Simulation summary

Crystal  Symmetry  System  Method  Remark  Result
tantalum niobium carbide TaNb3C2  Pmn21, #31  (100) slab, 9.2 Å thin film  DFT (PBEsol)  -  surface energy σ 3.47 J/m²
Y4RhNi  C2/c  (110) surface, 12.4 Å film  HSEsol  -  vacuum work function 3.29 eV
hafnium cobalt silicide HfCoSi3  Cmmm, #65  (100) slab, 7.6 Å thin film  DFT (r2SCAN)  -  ⟨d_NN⟩ 2.320 angstrom; separation of the film's two opposite outermost atomic planes 6.089 angstrom; smallest interatomic separation 2.134 angstrom
D03-ordered triiron aluminide  -  Au at the Al position, substituted fraction x = 1/8  DFT (PBEsol)  -  density of states N(E) averaged over approximately E_F ± 0.4 eV 1.002 states/eV per atom; DOS spin polarization near E_F -28.23 %; M_tot per cell 48.19 μB; maximum site-projected spin moment 2.425 μB
ZrAl8B18  R-3m  far pair  MS-B86bl  -  density of states N(E) averaged over approximately E_F ± 0.4 eV 0.126 states/eV per atom
hafnium zirconium iron selenide Hf3Zr3FeSe2  P31m, #157  -  mBEEF  -  density of states N(E) averaged over approximately E_F ± 0.4 eV 0.665 states/eV per atom
Ti2PdAl8  P4/mmm  Hf substituting for Ti, 1 in 8  hybrid DFT (HSE06)  -  density of states N(E) averaged over approximately E_F ± 0.4 eV 0.363 states/eV per atom
Ba2Au3  R-3m  (10-11) surface, 12.2 Å film  rMGGAC  -  calculated bandgap 0.00 eV
TiVMoPt  F-43m  (110) surface, 6.5 Å film  MS0  -  density of states N(E) averaged over approximately E_F ± 0.2 eV 0.964 states/eV per atom
Pt3AgCu8  Pmmm  Pd substituting for Pt (next to 12 Cu), 1 in 12  DFT (PBEsol)  -  substitutional energy 0.13 eV
yttrium copper phosphide YCu4P2  P42/mnm, #136  neutral P on the Cu site, 28-atom supercell, referenced to the pure elements  DFT (r2SCAN)  -  defect formation energy 1.56 eV
intermetallic RuSn2  I4/mcm, #140  -  PBEsol+DMFT  -  maximum PM-phase persistent d-shell moment 0.128 μB; largest instantaneous d-shell magnetic moment 1.456 μB; quasiparticle mass enhancement 1.136
manganese tin sulfide Mn2SnS6  C2/m, #12  -  v2-sregTM  -  maximum site-projected spin moment 2.961 μB
strontium silicide Sr5Si4  C2/m, #12  (010) slab, 7.2 Å thin film  DFT-LDA  -  vacuum work function 2.20 eV
scandium cadmium selenide Sc2CdSe4  I41/amd, #141  Ca at the Sc position, substituted fraction x = 1/8  DFT (PBEsol)  -  lattice parameter along the a axis 7.911 angstrom; length of lattice vector c 11.29 angstrom; average bond length at the dopant site (6 nearest neighbors) 2.862 angstrom; volumetric strain based on volume per atom 1.401 %
magnesium palladium fluoride MgPdF4  Cmmm, #65  (010) slab, 10.0 Å thin film  hybrid DFT (HSE06)  doubtful: it includes the strain energy of another functional's geometry  surface energy σ 0.32 J/m²
chromium arsenide Cr3As  Pm-3n, #223  neutral interstitial C atom, supercell size: 32 atoms  hybrid DFT (HSE06)  -  density of states N(E) averaged over approximately E_F ± 0.4 eV 0.573 states/eV per atom
Cs2CuAuI6  I4/mmm  neutral Cs interstitial, 30-atom cell  DFT (r2SCAN)  -  maximum displacement of a host atom from its unrelaxed position 1.687 angstrom
intermetallic ScAg2Zn  Cmcm, #63  -  PET-OMat-S (machine-learned potential)  -  average volume per atom 18.3 A^3/atom
intermetallic RhCo4Ga5  P4/mmm, #123  -  hybrid DFT (HSE06)  -  calculated bandgap 0.00 eV
tantalum molybdenum carbide Ta2Mo2C3  C2/m, #12  (010) slab, 6.2 Å thin film  DFT (r2SCAN)  -  ⟨d_NN⟩ 2.064 angstrom; separation of the film's two opposite outermost atomic planes 4.727 angstrom; smallest interatomic separation 1.997 angstrom
niobium diselenide  P63/mmc, #194  Ge at the Se position (site 2 of 2), substituted fraction x = 1/32  rVV10  -  density of states N(E) averaged over approximately E_F ± 0.4 eV 0.664 states/eV per atom
molybdenum ruthenium germanide Mo3RuGe4  R3, #146  -  hybrid DFT (HSE06)  -  calculated bandgap 0.00 eV
potassium barium mercury antimonide KBaHgSb  F-43m, #216  (110) slab, 5.8 Å thin film  hybrid DFT (HSE06)  -  calculated bandgap 1.39 eV